Simulation summary

r2SCAN + T-matrix and Boltzmann transport run on 4H-SiC (P63mc), V on Si's site, 4H polytype, quasi-cubic (k) Si site, charge +1, no free-carrier scattering, 1e20 defects/cm³ (remark: this method missed its lab check on dopants that give free carriers) finished: average inverse relaxation time for phonon-defect scattering at 2 THz (mass term only) = 0.050 ns⁻¹, average inverse relaxation time for phonon-defect scattering at 3 THz (mass term only) = 0.29 ns⁻¹, average inverse relaxation time for phonon-defect scattering at 4 THz (mass term only) = 1.1 ns⁻¹, average inverse relaxation time for phonon-defect scattering at 6 THz (mass term only) = 11 ns⁻¹, average inverse relaxation time for phonon-defect scattering at 8 THz (mass term only) = 77 ns⁻¹, average inverse relaxation time for phonon-defect scattering at 12 THz (mass term only) = 37 ns⁻¹